Simulation summary

[N12] Zn2In2O5 (R3m, #160), (11-20) facet, 3.4 Å thin film: ionization potential = 5.64 eV
[DFT-r2SCAN] Y2Pt3AgGe4 (P-4m2, #115): DOS within ~0.4 eV of E_F = 0.388 states/eV per atom
[MS0] UIrSi3 (I4mm, #107), (1 0 0) facet, 4.1 Å thin film: work function = 4.68 eV
[rVV10] SnPbO3 (R-3, #148) (remark: doubtful: it relaxed to a cell whose proportions differ from the given one's by over 8%): Hill-averaged shear modulus G_H = 28.20 GPa, E_Hill = 72.83 GPa, c11 = 160.7 GPa, c12 = 75.84 GPa, c13 = 43.10 GPa, c33 = 40.28 GPa
[DFT-r2SCAN] SnGe (P-6m2, #187), neutral missing tin atom (site 3 of 3), germanium-rich, 36 atoms/cell: E_form = 2.82 eV
[DFT-HSE06] CaPb2Te3 (Immm, #71): ΔH_f = -0.92 eV atom⁻¹
[DFT-PBEsol] CoPTe (Pmn21), (100) surface, 5.4 Å film: DOS within ~0.2 eV of E_F = 0.720 states/eV per atom
[HSEsol] MoWGe2Si2 (Amm2, #38) (remark: doubtful: it includes the strain energy of another functional's geometry): excess enthalpy over a mechanical mixture of Fmm2 WGeSi and Fmm2 MoGeSi = -1.995 meV/atom